## MnP-type PdSi in Pnma
RPBE results
density of states within about 0.2 eV of the Fermi level: 0.288 states/eV per atom

## PbGe₃ in P6̄m2, no. 187
r2SCAN+rVV10 results
density of states within about 0.2 eV of the Fermi level: 0.124 states/eV per atom

## NbBiI in P3m1
PBEsol results
density of states within about 0.2 eV of the Fermi level: 1.101 states/eV per atom
mean Fermi velocity: 2.619 10⁵ m/s

## PbSi₃C₂Ge₂ in P3m1, no. 156, fixed SnSi₃C₂Ge₂ cell
PBE results
density of states within about 0.2 eV of the Fermi level: 0.208 states/eV per atom

## Fe₃Co₂Pd₂ in R3m, no. 160, under uniaxial strain of -1.2% in the [0001] direction
LDA results
density of states within about 0.2 eV of the Fermi level: 1.463 states/eV per atom
spin polarisation near the Fermi level: -20.78 %
largest spin moment on one atom: 2.478 μB
energy relative to the unstrained cell: 1.669 meV/atom
uniaxial stress, positive in tension: -3.716 GPa

## copper gallium oxide in R3m, no. 160
r2SCAN results
density of states within about 0.2 eV of the Fermi level: 0.362 states/eV per atom
mean Fermi velocity: 1.739 10⁵ m/s

## Pt3RuGeSi3 in Pm, at 16 GPa
r2SCAN results
density of states within about 0.2 eV of the Fermi level: 0.194 states/eV per atom

## LiAg in Cmcm, no. 63
PBE results
density of states within about 0.2 eV of the Fermi level: 0.277 states/eV per atom
mean Fermi velocity: 9.521 10⁵ m/s